Computed values

Crystal; Symmetry; Case; Theory; Remark; Result
clean tungsten (110) surface; -; "reaction [C2H3O2]* + HfCl4 → Cl* + [C2H3O2]HfCl3* at a full inhibitor layer of acetic acid (bound by AcOH → C2H3O2* + ½ H2; 7.4 per nm²), less one molecule per cell,, 1.48 nm² cell"; optB88-vdW//r2SCAN+rVV10; not checked against measurements; "saddle-point energy relative to the isolated reactants 0.76 eV; activation energy Ea referenced to the adsorbed state 1.23 eV; ΔE, separated reactants → adsorbed products 0.52 eV"
fluorosilicate glass (SiOF) with 7% F (modelled as Si36F8O68); -; one HCl molecule, at one cell's bottleneck, in a ring of 11 Si and 11 O atoms, centred 2.2 Å from the nearest atom of the undisturbed glass, closest contact H to F 2.31 Å; transition-state theory on r2SCAN+rVV10; "not checked against measurements; the glass is a bond-switching model; may hold only below about 10^5 Pa; uncertain by an order of magnitude or more; a real film may be far more permeable"; cell-specific log10 permeability (mol/(m s Pa), dilute gas, T = 25 °C) -25.9
HCl-modified H:Si0.5Ge0.5(100)-(2×1) (1.6 added HCl/nm², originally one H per dimer atom); -; recoil ejection of GeH2 from the surface, kick along the outward normal to the group GeH2 as a whole, which has 1 Ge-Ge and 1 Ge-Si bonds to the surface and whose Ge lies 1.82 Å below the highest atom, 1.22 nm² cell at 0 K; RPBE on r2SCAN geometries; not checked against measurements; unrelaxed binding energy of GeH2 (cost of removal as a neutral unit, all atoms fixed) 3.52 eV
Co occupying Al sites at a symmetric tilt boundary in CsCl-type RuAl (Σ = 5, boundary plane (310), tilt axis [001]); -; 1.18 solute atoms per nm²; DFT-PBEsol; -; magnetic moment at the Co solute site 1.38 μB
a-In-Zn-O (cation ratio In:Zn = 1:3); -; "O atom (neighbours Zn at 1.96 Å (which has 4 O), Zn at 2.08 Å (4 O), In at 2.12 Å (6 O), In at 2.37 Å (5 O); 2.51 Å from the defect) at interstitial H (charge -1; as H on metal; nearest metals Zn at 1.7 Å, In at 1.9 Å, Zn at 2.6 Å, Zn at 2.8 Å and Zn at 3.2 Å)"; DFT-r2SCAN; "such values missed their lab check; a learned potential made the glass; usually not the lowest form at this charge"; "¹⁷O quadrupole coupling constant (C_Q) 2.66 MHz; electric field gradient asymmetry parameter 0.75"
Pt2Mo; Immm, #71; r2SCAN structure, axes a < b < c; HSE06 + Boltzmann transport with a constant mean free path; "not checked against measurements; the lattice has imaginary phonons at 295 K in one or more functionals"; "transverse ordinary magnetoresistance Δρ/ρ0 (three-axis mean, B × mean free path = 100 T·nm) 0.65 %; transverse ordinary magnetoresistance Δρ/ρ0 (three-axis mean, B × mean free path = 1000 T·nm) 25 %; longitudinal Lorentz-force magnetoresistance Δρ/ρ0 (three-axis mean, B × mean free path = 100 T nm) 0.38 %; longitudinal Lorentz-force magnetoresistance Δρ/ρ0 (three-axis mean, B × mean free path = 1000 T nm) 13 %"
HF + SiF(OSiH3)3 → SiF2(OSiH3)2 + SiH3(OH) (in water); -; undissociated molecules at 1 mol/L in pure water, no explicit solvent; ωB97M-V/SMD//B3LYP-D4; "checked against only a few measurements; the continuum hydrates HF too weakly"; "reaction Gibbs energy ΔrG at 25 °C -23.7 kJ/mol; electronic energy of reaction -16.1 kJ/mol"
Al2O3 on (001) germanium; -; "Ge atom (bonded to 4 Ge at 2.44 to 2.47 Å; 7.6 Å into the Ge from the interface) in a stack"; r2SCAN ΔSCF on HSE06 geometries; "atoms' shifts narrowly missed their lab check; one small model of the interface"; Ge 2p binding energy shift relative to the average inside the Ge layer 0.00 eV
H-passivated Si(001)-(2×1) with +3.0% biaxial in-plane strain; -; "reaction BH3(g) + H* → BH2* + H2(g) (exchange with a surface group; the two bonds swap partners) at a surface Si atom, 2.51 nm² cell"; ωB97M-V//r2SCAN+rVV10; "not checked against measurements; a higher saddle may lie on the way; the saddle covers only a later part of the step"; "Ea (relative to the adsorbed state) 0.73 eV; energy of the transition state above the separated reactants 0.03 eV; reverse activation energy from the adsorbed products 0.04 eV; overall activation energy, largest rise from any state to a later one, with desorption included 0.75 eV"
gas-phase dissociative electron attachment e⁻ + Ga(allyl)3 → Ga(allyl)2 + allyl⁻; -; -; ωB97M-V//ωB97X-D3(BJ); not checked against measurements; 0 K thermochemical threshold energy 1.96 eV
the reaction CCN* → C2* + N* on Si-terminated Mo3Si(110); -; -; harmonic transition-state theory on r2SCAN+rVV10//rev-vdW-DF2; the same calculation in rev-vdW-DF2 missed its lab check on barriers; "decadic logarithm of the forward rate coefficient in s⁻¹ at 200 °C 1.5; decadic logarithm of the forward rate coefficient in s⁻¹ at 300 °C 3.4; decadic logarithm of the forward rate coefficient in s⁻¹ at 400 °C 4.8; lg(k_rev/s⁻¹) at 300 °C, site-normalised, unit coverages 3.0"
gas-phase reaction AlCl(NH2)2 → AlCl(NH2) + NH2; -; -; a collision-limit estimate on ωB97M-V//PBE0-D3(BJ); not checked against measurements; "upper bound on log10(k∞/s⁻¹) at 200 °C -31.9; upper bound on log10(k∞/s⁻¹) at 300 °C -23.1; upper bound on log10(k∞/s⁻¹) at 400 °C -17.0"